Simulation summary

With r2SCAN+rVV10, we obtain for C₁₃H₁₃F₃O₂ (space group P1̄, No. 2) an elastic constant (C45) of -0.5 GPa, an elastic constant (C46) of -0.7 GPa and an elastic constant (C56) of 1.3 GPa.
With r2SCAN meta-GGA, we obtain for Na₂MgSiO₄ (space group Pna2₁, No. 33) an elastic constant (C44) of 56.9 GPa, an elastic constant (C55) of 54.2 GPa and an elastic constant (C66) of 24.0 GPa.
Calculations on BiS₂ (space group P2₁, No. 4) with r2SCAN+rVV10 yield an elastic constant (C46) of -0.1 GPa.
Calculations on GdZnPO (space group R3̄m, No. 166) with r2SCAN meta-GGA yield an elastic constant (C11) of 199 GPa, an elastic constant (C12) of 74.3 GPa, an elastic constant (C13) of 55.7 GPa, an elastic constant (C33) of 189 GPa, an elastic constant (C44) of 53.7 GPa and an elastic constant (C14) of -2.7 GPa.
With r2SCAN+U+rVV10, we obtain for C₁₀H₂₈Co₂N₂O₁₈ (space group P1̄, No. 2) an elastic constant (C45) of -1.6 GPa, an elastic constant (C46) of 0.3 GPa and an elastic constant (C56) of 0.1 GPa.
Calculations on Sc₆RuPt₅ (space group Cmmm, No. 65) with r2SCAN meta-GGA yield an elastic constant (C11) of 224 GPa, an elastic constant (C12) of 98.8 GPa, an elastic constant (C13) of 138 GPa, an elastic constant (C22) of 214 GPa, an elastic constant (C23) of 140 GPa and an elastic constant (C33) of 176 GPa.
Calculations on TiV₅(PO₄)₆ (space group P1, No. 1) with r2SCAN+U yield an elastic constant (C45) of -2.6 GPa, an elastic constant (C46) of 0.6 GPa and an elastic constant (C56) of 5.8 GPa.
With r2SCAN meta-GGA, we obtain for Ga₄SnO₈ (space group C2/m, No. 12) an elastic constant (C11) of 197 GPa, an elastic constant (C12) of 134 GPa, an elastic constant (C13) of 115 GPa, an elastic constant (C22) of 365 GPa, an elastic constant (C23) of 99.0 GPa and an elastic constant (C33) of 298 GPa.
With r2SCAN meta-GGA, we obtain for Ba₃SrRu₂O₉ (space group C2/c, No. 15) an elastic constant (C46) of 6.7 GPa.
With r2SCAN meta-GGA, we obtain for Ba₂TeO₅ (space group C2/c, No. 15) (remark: elastically unstable) an elastic constant (C44) of 2.4 GPa, an elastic constant (C55) of 56.8 GPa, an elastic constant (C66) of 42.7 GPa, an elastic constant (C15) of -14.0 GPa, an elastic constant (C25) of 7.5 GPa and an elastic constant (C35) of -9.4 GPa.
With r2SCAN+U, we obtain for CaCu3Fe2Sb2O12 (space group Pn-3) an elastic constant (C11) of 356 GPa, an elastic constant (C12) of 127 GPa and an elastic constant (C44) of 95.2 GPa.
With r2SCAN meta-GGA, we obtain for Hf4AlC3 (space group P63/mmc) an elastic constant (C11) of 394 GPa, an elastic constant (C12) of 82.8 GPa, an elastic constant (C13) of 81.5 GPa, an elastic constant (C33) of 328 GPa and an elastic constant (C44) of 137 GPa.
Calculations on C₁₄H₁₈Ag₂I₄N₂ (space group P1̄, No. 2) with r2SCAN+rVV10 yield an elastic constant (C24) of 6.5 GPa, an elastic constant (C25) of 2.5 GPa, an elastic constant (C26) of 3.5 GPa, an elastic constant (C34) of -2.2 GPa, an elastic constant (C35) of -2.2 GPa and an elastic constant (C36) of 1.5 GPa.
With r2SCAN meta-GGA, we obtain for K₂C₂ (space group I4₁/acd, No. 142) an elastic constant (C11) of 31.8 GPa, an elastic constant (C12) of 16.0 GPa, an elastic constant (C13) of 13.5 GPa, an elastic constant (C33) of 36.4 GPa, an elastic constant (C44) of 7.0 GPa and an elastic constant (C66) of 10.9 GPa.
Calculations on Ta7Mo (space group C2/m) with r2SCAN meta-GGA yield an elastic constant (C11) of 320 GPa, an elastic constant (C12) of 161 GPa, an elastic constant (C13) of 155 GPa, an elastic constant (C22) of 301 GPa, an elastic constant (C23) of 165 GPa and an elastic constant (C33) of 303 GPa.
With r2SCAN meta-GGA, we obtain for ZnSO₄ (space group Cmcm, No. 63) an elastic constant (C11) of 206 GPa, an elastic constant (C12) of 63.5 GPa, an elastic constant (C13) of 53.9 GPa, an elastic constant (C22) of 139 GPa, an elastic constant (C23) of 37.1 GPa and an elastic constant (C33) of 101 GPa.